Calculations on w-BN [P63mc] (-3% strain applied along the [0001] axis) with DFT-r2SCAN yield a static k value of 6.7. Experiment gives unstrained BN (phase not stated) a static permittivity of 7.1 (298 K, from infrared measurement).
Calculations on MoSeTe [P-3m1] with rVV10 yield a GH of 27.87 GPa, a modulus of elasticity (Hill average) of 69.10 GPa, a stiffness matrix element C11 of 134.6 GPa, a stiffness matrix element C12 of 34.50 GPa and a stiffness matrix element C13 of 14.01 GPa.
With LAK, we obtain for BaO6PbSnTi [Aem2] (remark: doubtful: it includes the strain energy of another functional's geometry) an energy relative to the Imm2 ordering of 2.490 meV atom⁻¹.
With PET-OMAD-S (machine-learned potential), we obtain for AlGaNP [R3m] an E_form of -0.53 eV atom⁻¹.
Calculations on AlGaO6Sc2 [P-6m2] with DFT-r2SCAN yield an a-axis length of 3.255 Å, a length of lattice vector c of 11.63 Å, a density ρ of 4.397 g/cc, a mean nearest-neighbour distance of 1.937 Å, a shortest O nearest-neighbour distance of 1.853 Å and a longest O–X distance (X = first-shell neighbor) of 2.131 Å.
With PET-OMat-S (machine-learned potential), we obtain for CuPt2FeO4 [C2/m] (remark: doubtful: it relaxed to a cell whose proportions differ from the given one's by over 8%; without LO-TO splitting) a highest-frequency Γ mode without LO–TO splitting of 623 cm-1.
Calculations on Ni3P2Pt3 [P-4m2] with DFT-PBEsol yield an electronic density of states near the Fermi level (within about 0.2 eV) of 0.873 states/eV per atom.
With DFT-r2SCAN, we obtain for Cd3Se2Te [P3m1] (+2.25% strain applied along the [0001] axis) a computed min. direct gap of 0.480 eV.